Benchmark for spinel MnRh2O4

Néel temperature. Calculations give 36 K with r2SCAN+U. Measurements give 15 K.

Curie-Weiss temperature. Calculations give -32 K with r2SCAN+U. Measurements give -25 K (spinel).

Lattice constant a. Calculations give 8.617 Å with r2SCAN, 8.658 Å with PBE, 8.725 Å with PBE+U and 8.54 Å with PBEsol. In the lab it is 8.613 Å (spinel).